TaGaOCl4, ultrathin sheet by HLE17 → E_vac − E_VBM 8.88 eV
Ru5Ir6Co(001) surface [Immm], 11.3 Å thick film by r2SCAN meta-GGA → net magnetic moment μ 0.34 μB/atom
Y2AgAl8 [Cmmm] by TPSS → electronic density of states near the Fermi level (within about 0.4 eV) 0.358 states/eV per atom
Ag2SnSe3(010) surface [Imm2], 12.6 Å thick film by GGA-PBEsol → E_vac − E_VBM 4.93 eV
HfZrMoRh [F-43m], neutral antisite Rh on the Zr sublattice (RhZr), 32-atom supercell by r2SCAN+SOC → electronic density of states near the Fermi level (within about 0.4 eV) 0.683 states/eV per atom
Li4Bi4Se3S [Cm] by HSE06 hybrid DFT → calculated electronic band gap 0.00 eV
Li4Sr4BiSb3 [I4mm] by HSE06 hybrid DFT → theoretical density 4.694 g/cc, mean nearest-neighbor separation 3.044 angstrom, lattice constant a 6.737 angstrom, length of lattice vector c 14.85 angstrom, average distance between Bi and its 4 nearest neighbours 2.924 angstrom, average distance between Sb and its 4 nearest neighbours 2.884 angstrom
A15 Nb3Ir, Rh replacing Nb (RhNb), 1/24 substitution by r2SCAN+SOC → energy of substitution 0.21 eV
MgIn9Ga2 [P4/mmm], Zn substituting for Ga, 1 in 4 by GGA-PBEsol → electronic density of states near the Fermi level (within about 0.4 eV) 0.417 states/eV per atom
Li2Ba2ZrS5(010) surface [C2/m], 4.0 Å thick film by PET-OMat-S (machine-learned potential) → specific surface energy 0.40 J m⁻²
LiTiIrSn [F-43m] by WC → median energy of optical excitations 2.975 eV
Ta2WMoS8 [P3m1], vanadium replacing Ta (site 1 of 2), 1/6 substitution by r2SCAN meta-GGA → maximum local spin moment 1.470 Bohr magnetons
Zr4C2NO [Cmmm] by HSE06 hybrid DFT → electronic density of states near the Fermi level (within about 0.4 eV) 0.225 states/eV per atom, Voigt–Reuss–Hill shear modulus 169.5 GPa, Young's modulus E in the Hill approximation 412.3 GPa, ω_max(Γ) of the simulation cell 646.8 cm⁻¹, mixing enthalpy with respect to Cmmm Zr4C3O and Cmmm Zr4N3O -12.36 meV atom⁻¹, ν_H 0.216
YSc3Al4O12 [Pm] by r2SCAN+D3(BJ)-ATM (remark: doubtful) → conduction-band effective mass 3.54 mₑ
Pd2AgSn [P4/mmm], Au replacing Pd (AuPd), 1/16 substitution by GGA-PBEsol → electronic density of states near the Fermi level (within about 0.4 eV) 0.465 states/eV per atom
AgFeI4 [I-4], neutral Ag vacancy (VAg), 30-atom supercell by HSE06 hybrid DFT (remark: not the ground state; doubtful) → calculated maximum bandgap in the neighbourhood of the Fermi energy 1.429 eV